Simulation summary

Compound  Symmetry  System  Theory  Remark  Defect formation energy at mid-gap [eV]
MgHgCd2S4  I-42m  interstitial H, in the growth that favours it most  r²SCAN+rVV10 with HSE06 band edges  further charges may be stable  0.94